First-principles data

We ran SevenNet-l3i5 (machine-learned potential) on Ga$_5$MoNiTi (Pmm2) and found that its average volume per atom is 14.9 Å^3/atom. When Fe3Ir2PdNi6 (Pmm2) (-2.4% biaxial strain in the (001) plane) is calculated with SevenNet-l3i5 (machine-learned potential), the average volume per atom is 12.0 Å^3/atom.